First-principles data

Formula, Symmetry, System, Theory, Energy relative to the unstrained cell [meV/atom], "Mean in-plane stress, positive in tension [GPa]"
AgCo4Ni3, P3m1, -0.75% biaxial strain in the (0001) plane, MACE-MPA-0 (machine-learned potential), 1.657, -3.033